DFT results

| crystal | space group | case | theory | result |
|---|---|---|---|---|
| ScInGaN3 | P3m1 | neutral N_i, supercell size: 24 atoms | PBEsol | maximum host-atom displacement 0.582 angstrom |
| zinc-blende AlAs | F-43m | (110) surface, 10.0 Å film | MACE-MPA-0 (machine-learned potential) | surface formation energy 0.66 J/m2 |
| BeCd3S2Se2 | P3m1 | - | PBEsol | calculated largest Eg near the Fermi energy 0.842 eV; calculated HOMO-LUMO gap 0.842 eV |
| Ta3Ti | Fm-3m | neutral V_Ti, supercell size: 32 atoms | r²SCAN | mean density of states in a window of roughly ±0.4 eV centred on EF 1.364 states/eV per atom |